PET-OMat-S (machine-learned potential) gives Y4BiS3 (space group I4/mmm, tetragonal) a bulk modulus of 77 GPa.
PBEsol gives ScIrPdB2 (space group I-4m2, tetragonal) (in the ScIrCoB2 lattice) a bulk modulus of 337 GPa.
MACE-MPA-0 (machine-learned potential) predicts that Ti3Ru2Cu (space group P-3m1, trigonal) has a bulk modulus of 181 GPa.
r2SCAN gives RhGa2 (space group Fm-3m, cubic) a bulk modulus of 135 GPa.
PBEsol gives BaYRe4P4 (space group P4/mmm, tetragonal) (P = 3 GPa) a bulk modulus of 129 GPa.
PET-OMat-S (machine-learned potential) gives NbNiCo2 (space group P4/mmm) a bulk modulus of 204 GPa.
EAM (force field) predicts that Co3Pt5 (space group Pmm2, orthorhombic) has a bulk modulus of 203 GPa.
r2SCAN gives Y3Ru2Zn4 (space group C2/m) a bulk modulus of 75 GPa.
PBEsol gives Pb4Sn2Se5Te (space group P3m1) a bulk modulus of 51 GPa.
LDA gives Na2SnBr4 (space group Cmmm, orthorhombic) a bulk modulus of 18 GPa.
SevenNet-0 (machine-learned potential) predicts that AlSnO3 (space group P-31m, trigonal) has a bulk modulus of 98 GPa.
r2SCAN predicts that LaAu4Pb3 (space group P4/mmm, tetragonal) has a bulk modulus of 63 GPa.
PET-MAD-S 1.6 (machine-learned potential) predicts that La2NSeF (space group C2/m, monoclinic) has a bulk modulus of 62 GPa.
MACE-MPA-0 (machine-learned potential) predicts that CsMg3CdBi3 (space group Pmm2, orthorhombic) has a bulk modulus of 20 GPa.
SevenNet-l3i5 (machine-learned potential) gives MnRh4Au (space group P-1, triclinic) a bulk modulus of 190 GPa.
PET-OMAD-S (machine-learned potential) predicts that CuAgGa2Se4 (space group P1) has a bulk modulus of 59 GPa.
r2SCAN predicts that cubic silver tantalate has a bulk modulus of 228 GPa.
MACE-MPA-0 (machine-learned potential) predicts that LaSm5IrSe2 (space group Amm2, orthorhombic) has a bulk modulus of 61 GPa.
PBEsol predicts that Sr2Ti2P2OF2 (space group I4/mmm, tetragonal) has a bulk modulus of 88 GPa.
rigid-ion Morse (force field) gives BaSrZr2O6 (space group Pmm2) (remark: doubtful) a bulk modulus of 181 GPa.
HISS gives Mo7Ru (space group Im-3m, cubic) a bulk modulus of 305 GPa.
PET-OMat-S (machine-learned potential) gives TiVGe (space group P-62m, hexagonal) a bulk modulus of 151 GPa.
PBEsol predicts that MoCo7 (space group P-6m2) has a bulk modulus of 260 GPa.
PET-OMAD-S (machine-learned potential) gives Lu2AsTe (space group P-3m1, trigonal) a bulk modulus of 60 GPa.